Computed values

Within r²SCAN-D4//ωB97X-D3(BJ), the gas-phase ion-pair formation e⁻ + InH3(SMe2) → InH3⁻ + Me2S⁺ + e⁻ (remark: not checked against measurements) is found to have a thermochemical threshold E<sub>th</sub>(0 K) of 8.42 eV.